First-principles data

With r2SCAN, we obtain for the lanthanum copper rhodium oxide La₂CuRhO₆ (R-3, no. 148) a mean phonon frequency (La) of 121 cm-1, a mean phonon frequency (Cu) of 226 cm-1, a mean phonon frequency (Rh) of 240 cm-1 and a mean phonon frequency (O) of 364 cm-1.
Calculations on the strontium manganese oxide Sr₅Mn₅O₁₃ (P4/m, no. 83) with r²SCAN+U yield a mean phonon frequency (Sr) of 142 cm-1, a mean phonon frequency (Mn) of 298 cm-1 and a mean phonon frequency (O) of 388 cm-1.